Calculated properties

rhombohedral MgZn3Se4 [R3m, rhombohedral] / SevenNet-0 (machine-learned potential) / lowest optical phonon at the zone centre (negative if imaginary): 40.83 cm⁻¹
tetragonal InAlP2 [P-4m2, tetragonal], +2.4% [001] uniaxial strain, lateral dimensions fixed / PBEsol / lowest optical phonon at the zone centre (negative if imaginary): 99.29 cm⁻¹ / mean electronic relative permittivity: 9.698
tetragonal NdBC [I4mm, tetragonal] / PET-OMat-S (machine-learned potential) / lowest optical phonon at the zone centre (negative if imaginary): 159.2 cm⁻¹
cubic ZrSiO4 [F-43m, cubic], keeping the GeSiO4 lattice / SevenNet-l3i5 (machine-learned potential) / lowest optical phonon at the zone centre (negative if imaginary): -317.3 cm⁻¹